Calculated properties

HgPt$_4$Te$_3$ (Pm)
functional: DFT-r2SCAN
remark: with spin-orbit coupling
energy above competing phases: 83 meV/atom